Calculated properties

CoCuY (Imma) / r2SCAN meta-GGA / bulk modulus 99 GPa